Simulation summary

| crystal | symmetry | functional | remark | result | experiment |
|---|---|---|---|---|---|
| AlGaCdTe₄ | I-4 | HSE | - | calculated E_g 1.61 eV | - |
| Tc₄TaTi₄ | I4mm | LDA | - | ΔE_f -0.46 eV atom⁻¹ | - |
| Li2MnO2 | P42/nmc | r²SCAN | - | magnetic moment per atom 0.00 μB/atom | - |
| Cs2PbZnF6 | Fm-3m | GGA-PBE | - | magnetic moment per atom 0.00 μB/atom | - |
| RbCsTe₃ | Cmc2₁ | HSE | - | calculated min. direct gap 1.15 eV | - |
| Ni₆SiSe₂ | I4mm | r²SCAN | the magnetic order is undecided | magnetic moment per atom 0.02 μB/atom | - |
| B2O3 | P3121 | r2SCAN+rVV10 | - | ΔE_f -2.51 eV atom⁻¹ | B2O3 (phase not stated): formation enthalpy = -1272.8 kJ/mol (298 K) |
| CrNiNaF₆ | R3 | GGA-PBE | - | atomic volume 12.8 Å3/atom | - |
| C₂₀Sb₃O₂F₅ | P-1 | r2SCAN+rVV10 | - | ΔE_f -0.70 eV atom⁻¹ | - |
| Rh₃V | P6₃/mmc | r²SCAN | - | density ρ 11.13 g/cm^3; E_coh 5.67 eV atom⁻¹; DOS(E_F) 0.58 per eV per atom | - |
| InTiReO7 | R3 | r²SCAN | - | atomic volume 20.1 Å3/atom | - |
| AgCsCl₂ | I-4m2 | HSE | - | ΔE_f -1.35 eV atom⁻¹ | - |